According to PBEsol on r2SCAN+rVV10 geometries, the Re/o-Hf0.5Zr0.5O2/Re stack in short circuit ((111)-oriented Pca2_1 film, (0001)-oriented metal) (6 cation planes thick, ordered alloy, hcp Re strained to fit the film, abrupt single-domain model, polarization counted from cubic fluorite) (remark: the same calculation in HSE06 missed its lab check) has an electron barrier Φe at the interface with negative bound polarization charge of 1.40 eV, an electron SBH at the interface on the head side of the polarization vector of 1.55 eV, a hole SBH at the interface on the tail side of the polarization vector of 2.61 eV and an EF − EV at the interface that the polarisation points towards of 2.47 eV. According to r2SCAN, the recoil ejection of N from the surface of AlN(10-10) slab whose top Al atoms each carry one OH and whose top N atoms each carry one H (kick along the outward normal to the N atom, which has 4 N-Al bonds to the surface and lies 3.08 Å below the highest atom, 0.93 nm² cell at 0 K) (remark: not checked against measurements) has an energy required to fully detach neutral N without re-optimisation of any atomic positions of 11.76 eV. According to RPBE + defect scattering theory, an added S atom in TiSi2 in Fddd (having taken the site of one Si, which it pushed off, with a the shortest axis and c the longest) (remark: not checked against measurements; less reliable, as a host atom has left its site) has an average residual resistivity per at.% over crystal directions, dilute limit of 15.3 μΩ cm per at.%. According to CCSD(T)//ωB97X-D3(BJ), gaseous Rh(SiH3)(CO)3 (name: tricarbonyl(silyl)rhodium) (remark: not checked against measurements) has an ionization energy without geometry relaxation of 8.68 eV, an adiabatic ionization potential of 8.19 eV, a VEA of 1.13 eV, an electron affinity (adiabatic) of 1.61 eV and a vertical detachment energy (VDE) of the anion of 2.33 eV. At the r2SCAN ΔSCF level, an O atom (bonded to 3 Zr at 2.02 to 2.52 Å; 4.4 Å into the amorphous ZrO2 from the electrode's outer plane) in a stack of a-ZrO2 with Pt(111) top and bottom electrodes (remark: atoms' shifts narrowly missed their lab check; one small model of the interface; the shift's zero is unsure by a few tenths of an eV) shows a ΔEB(O 1s) relative to the a-ZrO2 average taken 3–5.5 Å from the metal electrode of -0.33 eV. At the r2SCAN+rVV10 level, (001)-oriented polar orthorhombic ZrO2 (space group Pca2_1) between short-circuited titanium-terminated TiN(111) electrodes (8 cation planes thick, rock-salt TiN strained to fit the film, abrupt single-domain model, polarization counted from cubic fluorite, with 1/2 O removed and 1/2 F added for each outermost cation at its top interface, polarized toward the top interface, planes counted from the interface that the polarization points away from) (remark: not checked against measurements) shows an average atoms-in-molecules (AIM) charge per cation in cation layer 1 of 2.22 e, an average atoms-in-molecules (AIM) charge per cation in cation layer 2 of 2.67 e, an average atoms-in-molecules (AIM) charge per cation in cation layer 3 of 2.68 e, an average atoms-in-molecules (AIM) charge per cation in cation layer 4 of 2.68 e, an average atoms-in-molecules (AIM) charge per cation in cation layer 5 of 2.68 e and an average atoms-in-molecules (AIM) charge per cation in cation layer 6 of 2.68 e. According to G0W0 from r2SCAN + r2SCAN relaxation energies, rhenium incorporated on the aluminum sublattice (Re_Al) in YAl3N4 in Cm, monoclinic (an ordered alloy, on the 2a site with 4 N neighbours at a mean 1.96 Å) (remark: spin-orbit coupling matters here, and is left out; less sure for a partly filled d or f shell; a charge may not be stable; the host's gap may be too narrow; not converged with the cell's size; not checked against measurements) has a trap level Et − Ev (1-/2-) of 3.63 eV. At the PBEsol on r2SCAN geometries level, antimony impurity atoms dissolved in aluminium (Al) in Fm-3m, cubic (remark: the same calculation in r2SCAN missed its lab check on differences between solutes) shows a Q_vac (equilibrium, from the most stable site) of 1.03 eV. According to r2SCAN on r2SCAN+rVV10 geometries, reacted WF6 (split into F5W (on N) and F (on Si)) on amorphous Si3N4 with 4.3 F and 4.3 NH per nm² (coverage 0.86 per nm²) (remark: one small patch, and a learned potential made the glass; the surface is metastable, as it has a lower form; other products may be lower) has a change in the vacuum energy level from the adsorbate-free to the adsorbate-covered surface of 0.90 eV. At the rev-vdW-DF2 level, the band of the scissor of CH2 bonded to C and Ga (2 modes per cell) at the reacting site after the step O-H* + GaEt3 → O-GaEt2* + C2H6 on OH-covered monoclinic HfO2(-111) (2.3 terminal OH nm⁻², 2.3 bridging OH nm⁻²) (1.3 nm² cell) (remark: not checked against measurements; the product may have lower forms) shows an out-of-plane IR intensity per cell of 1.9 km/mol. At the RPBE on rescaled r2SCAN geometries level, N bound to the Si vacancy in vanadium disilicide (VSi2) in P6222, hexagonal (remark: not checked against measurements) shows a log₁₀ cv for 50% N trapping at 100 °C (cv in vacancies per host atom) of -19.4, a log₁₀ cv for 50% N trapping at 400 °C (cv in vacancies per host atom) of -11.1 and a log₁₀ cv for 50% N trapping at 800 °C (cv in vacancies per host atom) of -7.3. At the r2SCAN level, Pca2₁ HfO2 with 12.5% Sc on cation sites, compensated by vacancies on 3.12% of O sites ((001) film at +2% biaxial strain, one quasi-random Hf28Sc4O62 cell, uniform polarization reversal with oxygen crossing the cation planes, through Pbcm) (remark: not checked against measurements; includes an atom's hop to another site) shows a ferroelectric switching barrier of 176.6 meV per formula unit, an energy of the switched state referenced to the as-built state, dopants staying on the same sites of 12.5 meV per formula unit and a spontaneous polarisation along c, taken as half the switched charge of 70.9 μC/cm². According to optB88-vdW//rev-vdW-DF2, H2* → 2 H* on the (110) facet of CoAl, Al/Co-terminated and precovered with 7.7 CH3 per nm² (0.91 nm² cell) (remark: the same calculation in rev-vdW-DF2 missed its lab check on clean surfaces' barriers) has a reverse barrier referenced to the products adsorbed separately of 2.04 eV and an ETS − E(gas-phase reactant) of 1.20 eV. According to HISS, Hf_In near the a-HfO2/a-In2O3 interface (3.0 Å into the amorphous In2O3 from interface 1, at a site bonded to 6 O, Fermi level at the VBM of amorphous In2O3, against hcp Hf and tetragonal In) (remark: one site in one model; includes a wider rearrangement of the stack; not converged with the cell's size; a hybrid's energy for a metal is a doubtful reference; not checked against measurements) has an E^f (q = +3) of -12.43 eV. According to rev-vdW-DF2 + harmonic transition-state theory, outward F diffusion at NiAl(100) (Al-terminated) (the most weakly bound atom of an adsorbed layer of 4.5 F atoms/nm² (3 per cell), with the others left on the surface, from its most stable site up to 2.15 Å deep to that on the surface) (remark: not checked against measurements; metastable, as a structure with another adatom moved lies lower; a lower minimum on the inner side makes the barrier from there higher; the saddle leads to a state with another adatom moved) has a log₁₀ k (T = 200 °C, k in s⁻¹) of 5.9, a log₁₀ k (T = 300 °C, k in s⁻¹) of 7.2 and a log₁₀ k (T = 400 °C, k in s⁻¹) of 8.1. At the HISS level, tungsten incorporated on the aluminum sublattice (W_Al) in corundum (aluminum(III) oxide) (net spin 2 μB at charge +1 and 3 μB at charge 0) (remark: a lower state was found) shows a ΔQ in the one-dimensional configuration coordinate diagram (+1/0) of 1.01 amu^½ Å and a peak atomic displacement for the +1/0 charge-state pair of 0.09 Å.